First-principles data

compound  symmetry  case  functional  remark  result
O vacancy with 2 N in place of 2 O beside it near the interface of HfO2 on Si(001)  -  0.3 Å into the amorphous HfO2 from interface 1, the upper (001) face of Si against HfO2  HSE06  one site in one model; the defect moves or rebonds away from this site  total spin magnetic moment (q = 0) 0.00 μB
aluminium nitride (AlN)  P6$_{3}$mc  ordered alloy with C substituting for 1 of 8 Al atoms, wurtzite structure, neutral Al7CN8 cell of symmetry Cm, in shear on (10-10) along [-12-10], other stresses relaxed  r²SCAN  the cell distorts with no load, and only one orientation of that was followed  ΔV/V$_{0}$ at shear strain γ = 1.4% 0.0 %; ΔV/V$_{0}$ at shear strain γ = 3.5% 0.0 %; ΔV/V$_{0}$ at shear strain γ = 7% -0.1 %; ΔV/V$_{0}$ at shear strain γ = 10.5% -0.2 %; ΔV/V$_{0}$ at shear strain γ = 14% -0.5 %; ΔV/V$_{0}$ at shear strain γ = 17.5% -1.0 %